formula; system; theory; remark; activation energy for reaction out of the adsorbed state from the Arrhenius equation at 250 °C [eV]; log10 of the rate constant from the adsorbed state in s⁻¹ at 250 °C; log10 of the reverse rate constant in s⁻¹ at 250 °C; log10 of the forward rate per site in s⁻¹ at 250 °C, ignoring the reverse reaction
(101)-oriented α-cristobalite SiO2 with single ≡Si–OH groups at a surface concentration of 4.9 nm⁻²; reaction O-H* + Ru(tmm)(CO)3 → O-Ru(CO)3(tmm·H)* (Ru(tmm)(CO)3 = tricarbonyl(trimethylenemethane)ruthenium), 1.63 nm² supercell, gas pressure 10 Pa; transition-state theory on ωB97M-V//r2SCAN+rVV10; "r2SCAN+rVV10 missed its lab check on sticking probabilities; the saddle may be that of another motion"; 1.27; -0.7; -0.9; -8.6